## ordered AlP0.25As0.75 in No. 38, Te replacing P (TeP), 1 out of 4
r²SCAN results
unit-cell parameter a: 4.028 Å
lattice constant b: 7.998 Å
lattice constant c: 11.26 Å
mean distance between the dopant and its 4 nearest neighbours: 2.693 Å
ΔV/V (per-atom volumes): 1.874 %

## CuScBaSe3 in No. 63, Br replacing Se (BrSe) (4-fold site), 1 out of 18
r²SCAN results
unit-cell parameter a: 4.065 Å
lattice constant b: 14.00 Å
lattice constant c: 10.27 Å
mean distance between the dopant and its 4 nearest neighbours: 2.849 Å
ΔV/V (per-atom volumes): 0.860 %

## GaTa2C MAX phase, W replacing Ta (WTa), 1 out of 16
r²SCAN results
unit-cell parameter a: 3.107 Å
lattice constant c: 13.50 Å
mean distance between the dopant and its 3 nearest neighbours: 2.146 Å
ΔV/V (per-atom volumes): -0.386 %

## Cs2OsCl5Br in I4mm, I substituting for Br, 1 in 4
r²SCAN results
unit-cell parameter a: 7.442 Å
lattice constant c: 10.36 Å
avg. dopant–NN distance: 2.673 Å
ΔV/V (per-atom volumes): 1.927 %

## Li2In2STe3 in C2, Ge substituting for In, 1 in 8
r²SCAN results
unit-cell parameter a: 13.62 Å
lattice constant b: 6.364 Å
lattice constant c: 6.212 Å
mean distance between the dopant and its 4 nearest neighbours: 2.676 Å
ΔV/V (per-atom volumes): -0.641 %

## ThPo2Br2 in No. 12
GGA-PBEsol results
unit-cell parameter a: 7.224 Å
lattice constant b: 14.36 Å
lattice constant c: 7.485 Å
ρ: 7.710 g/cm3
average nearest-neighbor distance: 2.951 Å
conventional-cell β: 116.0 °

## BiNiHf in No. 51
r2SCAN+D3(BJ) results
unit-cell parameter a: 3.987 Å
lattice constant b: 3.246 Å
lattice constant c: 10.04 Å
ρ: 11.41 g/cm3
average nearest-neighbor distance: 2.597 Å
average distance between each Bi atom and its closest neighbour: 2.703 Å

## dihafnium sulfide in No. 164
r²SCAN results
unit-cell parameter a: 3.429 Å
lattice constant c: 5.690 Å

## ordered Hf0.8Ti0.2S2 in No. 164
r2SCAN+D3(BJ) results
unit-cell parameter a: 3.594 Å
lattice constant c: 29.16 Å

## Hg6S5Te in No. 5, As replacing S (AsS) (site 3 of 3), 1 out of 15
r2SCAN+D3(BJ) results
remark: doubtful: two programs disagree under rev-vdW-DF2
unit-cell parameter a: 7.389 Å
lattice constant b: 4.254 Å

## AlGaLa in No. 194, In replacing Al (InAl), 1 out of 8
r²SCAN results
unit-cell parameter a: 4.376 Å
lattice constant c: 9.038 Å
mean distance between the dopant and its 3 nearest neighbours: 2.612 Å
ΔV/V (per-atom volumes): 1.079 %

## PbClI in No. 129
r²SCAN results
unit-cell parameter a: 4.702 Å
lattice constant c: 8.457 Å
ρ: 6.565 g/cm3
average nearest-neighbor distance: 3.166 Å
shortest interatomic contact: 2.981 Å